{"compound": "CdIn₄Sb₄S", "space_group": "R3m", "method": "r²SCAN", "theoretical band gap [eV]": 0.00}
{"compound": "Ti2GaC MAX phase", "space_group": "P63/mmc", "method": "r²SCAN", "shear modulus [GPa]": 119, "Young's modulus [GPa]": 283}
{"compound": "PdAl2", "space_group": "Fm-3m", "method": "revTPSS", "energy of formation [eV per atom]": -0.52}
{"compound": "ScWN₃", "space_group": "R3c", "method": "r²SCAN", "energy of formation [eV per atom]": -1.10}
{"compound": "ZrMn6Ga2Sn4", "space_group": "P6/mmm", "method": "r²SCAN", "net moment [μB per atom]": 1.57}
{"compound": "Ag₂CdGeSe₄", "space_group": "Pc", "method": "HSE06", "theoretical band gap [eV]": 1.27}
{"compound": "(11-2) Fe₆Ge₅ surface", "space_group": "C2/m", "method": "r²SCAN", "surface energy [J/m²]": 1.26}
{"compound": "Zr₄Ir", "space_group": "P-42₁c", "method": "r²SCAN", "density [g/cm³]": 8.50, "energy above competing phases [meV/atom]": 187, "cohesive energy [eV/atom]": 6.25, "states at Fermi level [per eV per atom]": 1.34}
{"compound": "ScCoAl", "space_group": "Amm2", "method": "r²SCAN", "remark": "the magnetic order is undecided", "largest atomic moment [μB]": 1.70, "magnetisation [T]": 0.25, "size of the spin polarisation at Fermi level [%]": 8, "lead of parallel spins over the best other order [meV per magnetic atom]": -0.5}
{"compound": "VO2(M1)", "space_group": "P21/c", "measured": "band gap 0.7 eV (monoclinic M1, approximate, insulating phase below 68 C)", "method": "r2SCAN+U", "theoretical band gap [eV]": 0.54}
{"compound": "Cu₂Cd₃P₁₀", "space_group": "R3m", "method": "r²SCAN", "volume [Å³ per atom]": 19.3}
{"compound": "GeMoO4", "space_group": "I41md", "method": "r²SCAN", "energy of formation [eV per atom]": -1.88}
{"compound": "Cu₃Mo₂O₈(OH)₂", "space_group": "P-1", "method": "r2SCAN+U", "bulk modulus [GPa]": 40}
{"compound": "barium bromate (Ba(BrO₃)₂)", "space_group": "Fdd2", "method": "r²SCAN", "net moment [μB per atom]": 0.00}
{"compound": "(0001) SbSiTe₃ surface", "space_group": "R-3", "method": "r²SCAN", "ionization potential [eV]": 5.04}
{"compound": "ZrNiBi", "space_group": "F-43m", "method": "r²SCAN", "volume [Å³ per atom]": 20.2}